Calculated properties

formula & system & functional & remark & result \\
\hline
reaction Ir(chd)* → Ir* + chd* on Ir(111) & chd: 1,3-cyclohexadiene & RPBE//rev-vdW-DF2 & this method puts whole depositions too far uphill & reaction energy (each species adsorbed separately) 1.30 eV \\
reaction Al(acac)(CH3)* → Al(CH3)* + acac* on Mo(321) & acac: acetylacetonate & rev-vdW-DF2 & this method puts whole depositions too far uphill & reaction energy (each species adsorbed separately) -0.25 eV \\
amorphous SiO2 after drying, with exposed, strained Si and a free OH coverage of 1.4 per nm² & reaction PH3 → PH2* + H* (with the H going to the surface's O, opening one of the surface's Si-O bonds), 1.45 nm² cell & optB88-vdW//r2SCAN+rVV10 & not checked against measurements; one patch of a glass that a learned potential made; the slab has a lower form & reaction energy (from the separated reactants to the adsorbed products) -1.17 eV \\
bare ruthenium(0001) & reaction [C6H17N2Si]* + TiCl4 → Cl* + [C6H17N2Si]TiCl3* at a full inhibitor layer of bis(dimethylamino)dimethylsilane (bound by SiMe2(NMe2)2 → SiC6H17N2* + ½ H2; 1.9 per nm²), 1.57 nm² cell & r2SCAN+rVV10 & not checked against measurements & reaction energy (from the separated reactants to the adsorbed products) -1.05 eV \\
fluorinated α-Al2O3(0001) with 15.3 F/nm² & ligand transfer F* + AlCl(CH3)2 → CH3* + AlFCl(CH3), which hands CH3 to a top Al atom (originally bonded to 3 O and 3 F), 1.37 nm² cell & rev-vdW-DF2//r2SCAN+rVV10 & not checked against measurements; a surface atom is also pulled from its site & reaction energy (from the separated reactants to the adsorbed products, before desorption) 0.43 eV \\
NH2/NH-terminated amorphous Si3N4 (4.3 NH2/nm², 4.3 NH/nm²) & reaction NH2* + phenol → OPh* + NH3, 1.16 nm² cell & rev-vdW-DF2//r2SCAN+rVV10 & not checked against measurements; its edge-sharing tetrahedra may be unusually reactive; one patch of a glass that a learned potential made; the slab has a lower form & reaction energy (from the separated reactants to the adsorbed products) -1.17 eV; reaction energy (from the separated reactants to the separated products) -0.69 eV; desorption energy of the gaseous product 0.48 eV \\
bare tungsten(110) & reaction Hf(NO3)4 → HfN4O12* (with its ring open) at a full inhibitor layer of acetic acid (bound by AcOH → C2H3O2* + ½ H2; 7.4 per nm²), less one molecule per cell,, 1.48 nm² cell & optB88-vdW//r2SCAN+rVV10 & not checked against measurements; the inhibitors move aside, over an unknown barrier & reaction energy (from the separated reactants to the adsorbed products) -2.66 eV \\
otherwise hydrogen-terminated 4H-SiC(0001) surface with steps one bilayer high & reaction BH3(g) → BH2* + H* (dissociative adsorption; BH2 goes to the C atom and H to the Si atom) at an atom of a step's edge and a top atom bonded to it (bare C and bare Si), 2.62 nm² cell & r2SCAN+rVV10 & not checked against measurements & reaction energy (from the separated reactants to the product) -3.23 eV \\
surface reaction AlHF_ads → AlH_ads + F_ads on RhAl(110), Al/Rh termination & - & RPBE//rev-vdW-DF2 & this method puts whole depositions too far uphill; a bond is so stretched that an adsorbate may be little more than its pieces & reaction energy (each species adsorbed separately) 1.32 eV \\
otherwise H-covered Si(001)-2×1 & reaction Br* + H* → HBr(g) (recombinative desorption) at the two atoms of one dimer (Si-Br and Ge-H), 2.36 nm² cell & HSE06-D3(BJ)//r2SCAN+rVV10 & not checked against measurements & reaction energy (to the separated products) 2.78 eV \\
the reaction HCO* → CH* + O* on Rh(111) & - & RPBE//rev-vdW-DF2 & not checked against measurements & reaction energy (each species adsorbed separately) -0.28 eV \\
H-transfer step from adsorbed CH3CH2CH2 to the Ni(111) surface, CH3CH2CH2* → CH3CHCH2* + H* & - & RPBE//rev-vdW-DF2 & not checked against measurements & reaction energy (each species adsorbed separately) -0.27 eV \\
Si(100)-(2×1), with one H on each dimer atom & reaction Si-H* + Mo(NMe2)4 → Si-Mo(NMe2)3* + HNMe2 (Mo(NMe2)4 = tetrakis(dimethylamido)molybdenum), 1.18 nm² cell & optB88-vdW//r2SCAN+rVV10 & not checked against measurements & reaction energy (from the separated reactants to the separated products) -0.62 eV \\
reaction TiCp(NH)Cl2* → TiCpCl2* + NH* on N/Ti-terminated TiN(100) & - & RPBE//rev-vdW-DF2 & this method puts whole depositions too far uphill & reaction energy (each species adsorbed separately) 1.00 eV \\
chlorinated m-HfO2(-111) with 9.2 Cl/nm² & ligand transfer Cl* + CH3COOH → CH3COO* + HCl, which hands CH3COO to a top Hf atom (originally bonded to 4 O and 3 Cl), 1.31 nm² cell & RPBE//r2SCAN+rVV10 & not checked against measurements; a far lower form of the product probably exists; includes the strain of a crowded layer; the product has a lower form & reaction energy (from the separated reactants to the separated products) 0.57 eV; desorption energy of the gaseous product 0.02 eV \\
the reaction CHCO* → CCO* + H* on Cu(111) & - & RPBE//rev-vdW-DF2 & not checked against measurements & reaction energy (each species adsorbed separately) 0.02 eV \\
loss of one H atom from adsorbed CH2NH2 to the surface, forming CH2NH* and H*, on Si-terminated TaSi2(10-12) & - & r2SCAN+rVV10//rev-vdW-DF2 & not checked against measurements; the surface itself rearranges & reaction energy (each species adsorbed separately) -0.07 eV \\
the reaction Al(CH3CH(CH2)CH3)I2* → Al(CH3CH(CH2)CH3)I* + I* on Al-terminated θ-CuAl2(001) & - & optB88-vdW//rev-vdW-DF2 & this method puts whole depositions too far uphill & reaction energy (each species adsorbed separately) 0.12 eV \\